DFT results

Formula & Space group & System & Theory & Remark & Result \\
\hline
Fe5CoNi4 & P4/mmm & - & MEAM (force field) & - & polycrystalline shear modulus in the Voigt-Reuss-Hill approximation 68.20 GPa; Young's modulus E in the Hill approximation 182.3 GPa; stiffness matrix element C11 332.3 GPa; stiffness matrix element C12 84.59 GPa; stiffness matrix element C13 137.5 GPa; stiffness matrix element C33 291.3 GPa \\
CaZnO2 & No. 62 & (001)-oriented surface, 16.0 Å film & DFT (LDA) & doubtful: it includes the strain energy of another functional's geometry & surface energy per unit area 1.37 J m-2 \\
ordered Cs0.5K0.5PbBr3 & No. 38 & - & PET-MAD-S 1.6 (machine-learned potential) & - & K0 19 GPa \\
CaPbCu2As2F2 & No. 74 & - & PBEsol+U & doubtful: it includes the strain energy of another functional's geometry & CaCuAsF–PbCuAsF mixing energy (P4/nmm endmembers as reference) -1.766 meV atom⁻¹ \\